First-principles data

a-SiO₂ terminated by OH at an areal density of 4.1 nm⁻², band of the Hf-O stretch of OH bonded to Hf (the lower in wavenumber of 2 such; one mode per cell) at the reacting site before the step O-H* + O-Hf(OH)3* → (O)2Hf(OH)2* + H2O (earlier: HfCl4 binds at O-H and loses Cl as HCl, then H2O replaces the grafted group's Cl with OH, releasing HCl (three times)), 1.5 nm² cell by rev-vdW-DF2 (remark: not checked against measurements; one small patch, and a learned potential made the glass) -> IR intensity per cell with the field normal to the surface 6.7 km/mol